Simulation summary

Within GFN1-xTB (tight binding), MoTiSe₄ [No. 187] (uniaxial [0001] strain of +1.5%) (remark: doubtful: it relaxed to a cell whose proportions differ from the given one's by over 8%) is found to have a mean density of states in a window of roughly ±0.2 eV centred on EF of 0.333 states/eV per atom, a total energy per atom referenced to zero strain of 0.768 meV atom⁻¹ and a tension-positive uniaxial stress of 0.972 GPa.
TiZrSiGe [No. 25] was studied in DFT (PBEsol), where its mean density of states in a window of roughly ±0.2 eV centred on EF equals 0.523 states/eV per atom and its mean magnitude of the group velocity on the Fermi surface equals 3.682 10⁵ m/s.